Computed values

DFT (r2SCAN) run on Cu4SrBa (space group Immm, orthorhombic) finished: cell volume per atom = 23.3 Å^3/atom